According to r2SCAN+D3(BJ), C18H8N4O2 (space group C2/m) ([100] axis strained uniaxially by +1%) (remark: doubtful) has a hole mass (harmonic mean over directions) of 1.927 m_e. According to DFT-r2SCAN, silver hafnium fluoride (Ag3HfF7) (space group Cm) ([100] axis strained uniaxially by -2.4%) (remark: doubtful) has a hole mass (harmonic mean over directions) of 7.827 m_e.